First-principles data

- clean hexagonal 4H-SiC(112̄0), Hf atom (bonded to 4 Cl, and to C of the surface) of intact adsorbed HfCl4, θ = 0.93 nm⁻²: r²SCAN+rVV10 shortest bond length Hf-Cl 2.32 Å, longest bond length Hf-Cl 2.59 Å, bond length Hf-C (to the surface) 2.17 Å, height above the adsorbate-free surface's top heavy atom 2.1 Å